Task: estimate the r2SCAN result for Ti2Fe3Si (P63/mmc).
Answer: rigidity modulus 112 GPa and Young's modulus E 274 GPa

Q: What does r2SCAN give for Y6Co3Ni (Cm)?
A: The rigidity modulus is 23 GPa and the Young's modulus E is 61 GPa.